{"formula": "K2Si2O5", "sg": "Cc", "xc": "optB88-vdW", "a-axis lattice constant [Å]": 16.258, "cell length b [Å]": 11.302, "lattice parameter c [Å]": 9.930, "lattice angle β [°]": 115.67}